Computed values

MgBiSbF8 (space group Cm) was studied in PET-MAD-S 1.6+D3(BJ) (machine-learned potential), where its formation enthalpy equals -2.90 eV/atom.
Within PET-MAD-S 1.6 (machine-learned potential), B4N3P (space group Cm) is found to have a formation enthalpy of -0.68 eV/atom.
LaAuO3 (space group Ama2) was studied in SevenNet-l3i5 (machine-learned potential), where its formation enthalpy equals -1.89 eV/atom.
SrZrBi2O8 (space group C2/m) was studied in DFT-r2SCAN, where its formation enthalpy equals -1.94 eV/atom.
Within WC, Sc2TiGaC (space group P4/mmm) is found to have a formation enthalpy of -0.71 eV/atom.
Within DFT-PBEsol, Hf2PdN (space group P63/mmc) (remark: doubtful: two programs disagree under PBEsol) is found to have a formation enthalpy of -1.18 eV/atom.
Within vdW-DF2, AcSBr (space group P4/nmm) is found to have a formation enthalpy of -2.49 eV/atom.
Within PET-OMAD-S (machine-learned potential), SrN (space group C2/m) is found to have a formation enthalpy of -0.65 eV/atom.